## (010)-oriented selenium surface in No. 63, 7.8 Å thick layer
PBEsol+D3(BJ) results
remark: doubtful: it includes the strain energy of another functional's geometry
surface formation energy: 0.8 J/m^2
lab value: Se (P3121): mean surface energy = 0.291 J/m² (sessile drop)

## (110)-oriented AlAuTa2 surface in No. 99, 6.0 Å thick layer
r²SCAN results
surface formation energy: 2.0 J/m^2

## (001)-oriented CrGe2 surface in No. 62, 8.2 Å thick layer
LDA results
remark: doubtful: it includes the strain energy of another functional's geometry
surface formation energy: 2.2 J/m^2

## PtAu4Ag4 in I4/mmm, (001) surface, 8.2 Å film
HSEsol results
remark: doubtful: it includes the strain energy of another functional's geometry
surface formation energy: 1.2 J/m^2

## (010)-oriented Al3CuRu2 surface in No. 65, 18.7 Å thick layer
LDA results
remark: doubtful: it includes the strain energy of another functional's geometry
surface formation energy: 2.3 J/m^2

## GeSiO4 in P-421m, (001) surface, 11.2 Å film
r²SCAN results
surface formation energy: 2.8 J/m^2

## monoclinic wolframite-type CuWO4 in P2/c, (010) surface, 5.5 Å film
GGA-PBEsol results
remark: not the ground state
surface formation energy: 0.3 J/m^2

## (001)-oriented GaIn6Sn2 surface in No. 12, 10.1 Å thick layer
LDA results
surface formation energy: 0.5 J/m^2

## (101)-oriented In3La5 surface in No. 140, 11.0 Å thick layer
PET-MAD-S 1.6 (machine-learned potential) results
surface formation energy: 0.8 J/m^2

## (101)-oriented eta-manganese(II) nitride surface, 10.9 Å thick layer
GGA-PBEsol results
remark: not the ground state; doubtful: the cells may be in different spin or electronic states, so their differences needn't come from the stated change
surface formation energy: 1.7 J/m^2

## (11-20)-oriented MgN2Ti surface in No. 166, 10.5 Å thick layer
LDA results
remark: doubtful: it includes the strain energy of another functional's geometry
surface formation energy: 2.7 J/m^2

## (001)-oriented Ge2Hf2Ni surface in No. 12, 8.5 Å thick layer
LDA results
remark: doubtful: it includes the strain energy of another functional's geometry
surface formation energy: 2.2 J/m^2

## (010)-oriented CaCuTe3Y surface in No. 11, 6.3 Å thick layer
r2SCAN+rVV10+SOC results
remark: doubtful: it includes the strain energy of another functional's geometry
surface formation energy: 0.9 J/m^2

## (100)-oriented Fe2NiPd surface in No. 139, 3.6 Å thick layer
EAM (force field) results
surface formation energy: 1.7 J/m^2

## (010)-oriented Ga2O7Ti2 surface in No. 14, 14.7 Å thick layer
HSE06 results
surface formation energy: 0.9 J/m^2

## (010)-oriented ordered Mg0.5Hg0.5S surface in No. 33, 12.2 Å thick layer
TM results
remark: doubtful: it includes the strain energy of another functional's geometry
surface formation energy: 0.4 J/m^2